First-principles data

formula, space group, method, remark, total magnetic moment per atom [μ_B/atom]
monoclinic N3Br, Pm, r2SCAN, -, 0.00
CsRb2Ag3Sb2, R-3m, r2SCAN+rVV10, -, 0.00
cubic MoRuGe, F-43m, vdW-DF-cx, -, 0.00
BiPtTe, P213, r2SCAN+rVV10, -, 0.00
rhombohedral Hf5CN4, R-3m, r2SCAN, -, 0.00
tetragonal NaMgN, P4/nmm, r2SCAN+rVV10, -, 0.00
orthorhombic SrLaNi3CuP4, Pmm2, r2SCAN, -, 0.00
Tl2TeCl6, Fm-3m, r2SCAN, -, 0.00
orthorhombic CoFeO4, Cmmm, r2SCAN, -, 0.50
monoclinic MgTaC2O5, C2/m, r2SCAN+rVV10, -, 0.00
monoclinic CdBF4, C2/m, r2SCAN, -, 0.00
orthorhombic Sr3GeN, Pnma, r2SCAN, -, 0.00
ThCr2Si2-type PrNi2As2, -, r2SCAN, 4f moments left out, 0.00
rhombohedral TlGeBr3, R-3, PBE, -, 0.00
tetragonal ordered LiNi2Ge0.5Si0.5, P4/mmm, r2SCAN, -, 0.00
PdHfSe2S2, P-3m1, r2SCAN+rVV10, -, 0.00